α-cristobalite SiO$_2$(101) surface with 4.9 single silanol groups per nm², band of the Si-O stretch of OH bonded to Si (mixed with the bend of OH bonded to Si; motion of the slab's own bonds; 5 modes per cell) at the reacting site before the step O-H* + SiH2I2 → O-SiH2I* + HI, 1.6 nm² per periodic cell
functional: r²SCAN+rVV10
⟨d⟩ of the stretching bonds: 1.630 Å
Cartesian force constant of the bonded pair projected onto the bond axis: 26.4 eV/Å²
weight of the assigned motion in the band: 51 %

Co/Si-terminated CoSi$_2$(110) with F at the transition state for inward diffusion, F coverage 1.2 atoms/nm², between the most stable subsurface sites at depths of up to 2.15 Å and 2.15–4.3 Å
functional: rev-vdW-DF2
largest atomic displacement in the host lattice: 0.84 Å
host deformation energy: 2.79 eV

4H-silicon carbide [No. 186], pair made of an aluminum substitutional on silicon and an aluminum substitutional on silicon, 4H polytype, charge -1, spin 1/2, on the hexagonal site of Si and the hexagonal site of Si, about Cs symmetry, nucleus: Si with 4 C at 1.83 to 1.90 Å, 1.83 Å from the atom with the most spin, mean of 2 alike
functional: r²SCAN on HSE06 geometries
local spin population from Voronoi analysis: 0.000 electrons

the reaction HCOOH* → CHOH* + O* on Ru(0001) precovered with 1.3 (Cp) per nm², 1.59 nm² cell
functional: harmonic transition-state theory on r²SCAN+rVV10//rev-vdW-DF2
remark: the same calculation in rev-vdW-DF2 missed its lab check on clean surfaces' barriers
log10(k$_f$/s⁻¹) at 200 °C: 3.7
log10(k$_f$/s⁻¹) at 300 °C: 5.2
log10(k$_f$/s⁻¹) at 400 °C: 6.2

reaction 5/2 AlH3(N(CH3)3)(g) + 1/4 [CuCl]4(g) → CuAl2(s) + 1/2 AlHCl2(g) + 5/2 N(CH3)3(g) + 7/2 H2(g)
functional: ωB97M-V with measured sublimation enthalpies and rev-vdW-DF2's formation energy of the solid
remark: this method missed its lab check
enthalpy of reaction at 298 K: -0.93 eV

elementary step Zn(C$_2$H$_5$)$_2$* + * → Zn(C$_2$H$_5$)* + C$_2$H$_5$* on Pt(111)
functional: r²SCAN+rVV10//rev-vdW-DF2
remark: the same calculation in rev-vdW-DF2 missed its lab check; it probably has a faster way to split; the saddle is mainly another motion than the bond's breaking
activation energy (E$_a$) relative to the adsorbed reactant state: 0.01 eV
transition-state level on the energy profile, with the gas-phase reactant as zero: -1.93 eV

Ti$_2$AlC [No. 194], MAX-phase structure under uniaxial tensile stress along [10$\bar{1}$0], lateral and shear stresses relaxed to zero
functional: r2SCAN meta-GGA
remark: past the first instability in r2SCAN
bond distance r_Ti–C (bond with the largest elongation, ε$_{tensile}$ = 15%): 2.351 Å
bond distance r_Ti–C (bond with the largest elongation, ε$_{tensile}$ = 17.5%): 2.403 Å
bond distance r_Ti–C (bond with the largest elongation, ε$_{tensile}$ = 20%): 2.462 Å
bond distance r_Ti–C (bond with the largest elongation, ε$_{tensile}$ = 22.5%): 2.523 Å
bond distance r_Ti–C (bond with the largest elongation, ε$_{tensile}$ = 25%): 2.586 Å

short-circuited NiSi$_2$(001)/AlN(0001)/NiSi$_2$(001) capacitor with a wurtzite film and Ni-terminated electrodes, 8 cation planes thick, fluorite-type NiSi2 strained to fit the film, abrupt single-domain model, polarized from bottom to top, with one N vacancy in the outermost layer at the bottom interface, one per 75 Å², neutral cell
functional: r²SCAN+rVV10
remark: not checked against measurements; an electrode reconstructed
defect formation energy of the vacancy (chemical potential from N$_2$ at 0 K, no correction applied): 3.26 eV
defect-induced change in total Bader electron population of the bottom electrode's host atoms: 1.56
excess Bader electron count due to the defect, summed over the top electrode's own atoms: -0.01

β-Si$_3$N$_4$(0001) (OH: 6.0 nm⁻², NH: 6.0 nm⁻²), band of the antisymmetric Si-N stretch of NH bonded to two Si (mixed with the Si-O stretch of OH bonded to Si; one mode per cell) at the reacting site before the step O-H* + HfCl4 → O-HfCl3* + HCl, 1.5 nm² per periodic cell
functional: r²SCAN+rVV10
remark: such values missed their lab check in r2SCAN+rVV10
harmonic vibrational wavenumber ν̃: 940 cm⁻¹

wurtzite GaN [P63mc], Mn on Ga's site next to interstitial F, charge +2, spin 1/2, about Cs symmetry, nucleus: Ga with 4 N at 1.93 to 1.99 Å, 3.19 Å from the atom with the most spin, mean of 2 alike
functional: HSE06 hybrid DFT
remark: may be spin-contaminated; the sign means little, as η is near 1
⁶⁹Ga nuclear quadrupole coupling eQV_zz/h: 13.1 MHz
asymmetry of the EFG tensor: 0.95

the reaction [CH3][N]1[SiH]2[N]([CH3])[C]12[CH3]* → [CH3][N]1[Si]2[N]([CH3])[C]12[CH3]* + H* on Ni/Si-terminated NiSi(010) (axes b < a < c)
functional: harmonic transition-state theory on rev-vdW-DF2
remark: this method missed its lab check on barriers; it probably has a faster way to split
log10 k$_b$ (s⁻¹ per site, unit coverages) at 300 °C: 8.1
log10 γ at 300 °C, γ = reaction probability per gas-surface collision: 0.0

near-interface V_Si for HfO$_2$/SiO$_2$ on Si$_{0.75}$Ge$_{0.25}$(001) with the in-plane lattice constant of Si, interface 4, lower (001) surface of Si$_{0.75}$Ge$_{0.25}$ adjoining SiO$_2$: site 3.1 Å within Si$_{0.75}$Ge$_{0.25}$, bonded to 2 Ge + 2 Si
functional: HISS
remark: one site in one model; a nearby site is lower; a lower state of another sort isn't counted; not converged with the cell's size; the same calculation in HSE06 missed its lab check
(+1/0) charge transition level above the VBM of Si$_{0.75}$Ge$_{0.25}$: 0.23 eV
(0/-1) charge transition level above the VBM of Si$_{0.75}$Ge$_{0.25}$: 0.52 eV

RuCl2(CO)3 adsorbed on Ru/Si-terminated CsCl-type RuSi(110) precovered with 16.5 Ru per nm², slab cell with a surface area of 0.97 nm²
functional: rev-vdW-DF2
remark: the program warned about an electronic state; an adsorbed state may be short-lived; it may split as it lands
sum of net atomic Bader charges over the adsorbate: -1.53 e
ΔΦ$_{ads}$: 0.18 eV
wavenumber of the stiffest harmonic adsorbate mode: 2006 cm⁻¹

shorted Ni(001)/t-Hf$_{0.5}$Zr$_{0.5}$O$_2$(100) (P42/nmc)/Ni(001) capacitor, 8 cation planes thick, ordered alloy, clamped to the polar phase's lattice, pseudocubic indices, fourfold axis in the plane along the polar phase's long axis, fcc Ni strained to fit the film, abrupt single-domain model
functional: r²SCAN+rVV10
remark: not checked against measurements
polarisation perpendicular to the film for its central atomic structure at E = 0, relative to Fm-3m fluorite: 0.1 μC cm⁻²
D (mid-film): 0.0 μC cm⁻²
relative change in out-of-plane lattice spacing from bulk to film center at the same in-plane lattice: 0.1 %

one Cl atom on a free-standing trigonal-prismatic (1H) WSe$_2$ monolayer with one missing Se in each face at the closest possible spacing
functional: RPBE-D3(0) on r²SCAN+rVV10 geometries
remark: barely checked against measurements
E$_b$ (most stable site, vs. free atom, positive when bound): 2.79 eV
deepest-site binding energy relative to ½ Cl$_2$ (negative if favourable): -1.49 eV
ΔE$_{trap}$ at the deepest site (relative to a pristine-sheet adatom, negative if trapped): -1.73 eV

divanadium nitride (V$_2$N) [No. 162], manganese substitutional on nitrogen, lowest-energy inequivalent site
functional: RPBE on r²SCAN geometries
remark: not checked against measurements
heat of solution of manganese (references: bulk Mn, N$_2$): 5.08 eV

gaseous MoOClI, name: chloroiodooxomolybdenum
functional: binary-encounter-Bethe (BEB) theory on G0W0 levels//ωB97X-D3(BJ)
remark: not checked against measurements
total cross section for ionization by electron impact at 10 eV: 0.0724 Å²
total cross section for ionization by electron impact at 12 eV: 0.884 Å²
total cross section for ionization by electron impact at 15 eV: 3.11 Å²
total cross section for ionization by electron impact at 20 eV: 6.74 Å²
total cross section for ionization by electron impact at 30 eV: 11.2 Å²
total cross section for ionization by electron impact at 50 eV: 14.3 Å²

a C dangling bond (backed by three Si, a C adatom over a second-layer C) near the interface of SiO2 on the polar faces of 4H-SiC (model 2), 0.5 Å into the amorphous SiO2 from interface 1, the Si face, (0001), of 4H-SiC against SiO2, total charge 0, reaction: C• + H2 → C-H + H
functional: r²SCAN + harmonic transition-state theory
remark: one path at one site in one model; the released atom ends up bonded, not free; only H's modes are counted; no tunnelling; the same calculation in HSE06 missed its lab check
deuterium kinetic isotope effect (k$_H$/k$_D$) on the forward rate constant at 125 °C: 3.2
deuterium kinetic isotope effect (k$_H$/k$_D$) on the forward rate constant at 400 °C: 2.4
ratio of reverse rate constants for H and D, k$_r$(H)/k$_r$(D), at 125 °C: 5.0
ratio of reverse rate constants for H and D, k$_r$(H)/k$_r$(D), at 400 °C: 2.6

monoclinic HfO2 [P21/c], La on Hf's site next to Zr on Hf's site, charge +1, spin 1, about C1 symmetry, nucleus: Hf with 7 O at 2.02 to 2.45 Å, 5.06 Å from the atom with the most spin
functional: r²SCAN on HSE06 geometries
remark: the isotropic part lacks core polarization
isotropic hyperfine coupling constant of ¹⁷⁷Hf: -9.67 MHz
¹⁷⁷Hf anisotropic hyperfine parameter b (A∥ = a + 2b): -0.43 MHz

hydroxylated (0001) surface of hexagonal La$_2$O$_3$ with 10.0 OH groups per nm², Cl atom (in Cl3Ti; bonded to Ti, and to La of the surface; accepting 2 H bonds from O; one of 2 alike) of the adsorbed product of the step O-H* + TiCl4 → O-TiCl3* + HCl, adsorbed at a surface density of 0.83 × 10¹⁴ per cm²
functional: r²SCAN on r²SCAN+rVV10 geometries
remark: one of several forms of this termination; the surface is metastable, as it has a lower form; the product may have lower forms
net Bader charge of the chlorine atom in the ground state: -0.70 e
difference between the highest and lowest initial-state Cl 2p3/2 shifts of like atoms: 0.17 eV

Si(100)-(2×1) with two F atoms per dimer, one at each end, F atom (bonded to Si of the surface; one of 3 alike) of reacted NF3 (split into N (on Si) and 3 × F (on Si)), adsorbed at a surface density of 0.85 × 10¹⁴ per cm²
functional: PBEsol ΔSCF on r²SCAN+rVV10 geometries
remark: other products may be lower
F 1s BE (vs. E$_{vac}$ of the adsorbate-free surface, one-point calibration to experiment): 692.97 eV

Mo(110), with half a layer of O in threefold hollows (2×1), band of the up-and-down vibration of H bonded to three Mo (mixed with the in-plane vibration of H bonded to three Mo; one mode per cell) at the reacting site after the step N2H4 → NHNH2* + H* (N2H4 dissociates at a bond to H), 1.1 nm² cell
functional: r²SCAN+rVV10
remark: the product may have lower forms
weight of the assigned motion in the band: 55 %

a-In–Ga–Zn–O with cation ratio In:Ga:Zn = 1:4:1, In atom (bonded to 5 O at 2.04 to 2.27 Å), quenched, defect-free, sample ID 7
functional: HSE06 on r²SCAN geometries
remark: such values missed their lab check, which had only other elements; a learned potential made the glass; the sign means little, as η is near 1
¹¹⁵In nuclear quadrupole coupling constant (C_Q): -112 MHz

first intermediate in the cleavage of the Si–O bond of the SiO$_2$ cluster model SiF$_3$-OSi(OH)$_3$ by HF in aqueous solution, 1 further explicit water, etchant at 1 mol/L, associative path; at this point: adduct
functional: B3LYP-D4/C-PCM
Si–O distance to the leaving group: 1.639 Å

a shorted capacitor of wurtzite Al0.67Sc0.33N (0001) between Ti-ended TiN(111) electrodes, 8 cation planes thick, ordered alloy with zigzag chains of the rarer cation, rock-salt TiN strained to fit the film, abrupt single-domain model, with Sc in place of all the outermost cations at its top interface, polarized toward the top interface, planes counted from the interface that the polarization points away from
functional: r²SCAN+rVV10
remark: not checked against measurements; the electrode is strained by up to 5.6%
N(E$_F$) in cation plane 1: 0.059 per eV per cation
N(E$_F$) in cation plane 2: 0.0076 per eV per cation
N(E$_F$) in cation plane 3: 0.00079 per eV per cation
N(E$_F$) in cation plane 4: 0.00015 per eV per cation
N(E$_F$) in cation plane 5: 0.00038 per eV per cation
N(E$_F$) in cation plane 6: 0.0029 per eV per cation

a-In–Ga–Zn–O with cation ratio In:Ga:Zn = 5:1:6, O atom (of a hydroxyl; neighbours Zn at 2.04 Å (which has 4 O), Ga at 2.15 Å (5 O), In at 2.31 Å (5 O); H at 0.967 Å; 0.97 Å from the defect) at interstitial H (charge -1; as a hydroxyl; nearest metals Zn at 2.5 Å, Zn at 2.6 Å, Ga at 2.7 Å, In at 2.7 Å and In at 2.8 Å)
functional: r2SCAN meta-GGA
remark: not checked against measurements; a learned potential made the glass; it may ionize in a larger cell; metals trap two of the electrons, and in HSE06 such forms are almost never as stable as charge +1; includes a lasting rearrangement of the glass; without the cell's charged background, about 0.2 eV higher per unit of positive charge; with the core hole its sign may differ
O 1s BE shift (initial state only) vs. mean O BE of the defect-free film: 0.89 eV
initial-state contribution to the O 1s binding energy shift, referenced to the same atom with no defect present: 0.60 eV

amorphous Ga-Zn oxide (Ga:Zn = 2:1), O atom (neighbours Ga at 1.81 Å (which has 4 O), Zn at 1.94 Å (4 O), Zn at 1.96 Å (3 O); 2.27 Å from the defect) at an O vacancy (charge +1; the missing O was bonded to 2 Ga and 2 Zn; nearest metals Zn at 1.8 Å, Zn at 1.8 Å, Ga at 2.1 Å, Ga at 2.4 Å and Ga at 3.5 Å)
functional: r2SCAN meta-GGA
remark: a learned potential made the glass; this form is never the stable one in HSE06
l = 0 component of the spin population in the atom's PAW augmentation sphere: 0.009 electrons
α minus β p-electron population in the atom's PAW sphere: 0.045 electrons

SiGe (F-43m) with V on 3.12% of the Ge sites (7.3×10²⁰ cm⁻³), ordered alloy, periodic array of neutral dopants, at the undoped r2SCAN lattice, no spin-orbit coupling
functional: r2SCAN meta-GGA
remark: not checked against measurements
L-valley offset from the conduction band edge in the undoped material: 0.421 eV
change in L-valley energy upon doping, measured from the conduction band edge: 0.007 eV

[CH3][N]1[SiH]2[N]([CH3])[C]12[CH3] adsorbed on Ni(111)
functional: optB88-vdW//rev-vdW-DF2
remark: the same calculation in rev-vdW-DF2 missed its lab check; some starts fell apart, so it may be short-lived
adsorption energy ΔE$_{ads}$ (exothermic negative): -3.55 eV
formation energy ΔE$_f$ with respect to gaseous CH$_4$, NH$_3$, SiH$_4$ and H$_2$: 1.76 eV

the aqueous cleavage of the Hf-N bond of HfF3-NHHf(OH)3 (a cluster model of the oxidised surface of a nitride of Hf) by F⁻, 3 further explicit waters, etchant at 1 mol/L, a path on which the metal first binds the new group
functional: LC-ωPBE-D3(BJ)/SMD//B3LYP-D4
remark: this method missed its lab check; the change with temperature is unreliable; the metal has fewer neighbors than in many solids, so may react far more easily than its film; the metal may hold too few waters; ωB97M-V's barriers on metals are below measured ones; forms with a further bridge, which can be much lower, were left out
decadic logarithm of the Eyring–Polanyi rate per bond in s⁻¹ at 80 °C with etchant at 1 mol dm⁻³: -2.6

the reaction Hf(HBr)NBr2* → HfNBr2* + HBr* on Hf/N-terminated HfN(100)
functional: optB88-vdW//rev-vdW-DF2
remark: the same calculation in rev-vdW-DF2 missed its lab check; freeing the products takes more than this barrier; a reactant or product has no intact minimum
activation energy (E$_a$) relative to the adsorbed reactant state: 0.03 eV

a-In–Ga–Zn–O with cation ratio In:Ga:Zn = 3:1:2, In atom (bonded to 6 O; 3.96 Å from the defect) at interstitial H (charge +1; as a hydroxyl; nearest metals In at 2.5 Å, Ga at 2.5 Å, In at 2.6 Å, In at 2.7 Å and Zn at 2.8 Å)
functional: r2SCAN meta-GGA
remark: such values missed their lab check, which had only other elements; a learned potential made the glass
¹¹⁵In nuclear quadrupole coupling constant (C_Q): -265 MHz
asymmetry η$_Q$ of the quadrupole coupling tensor: 0.46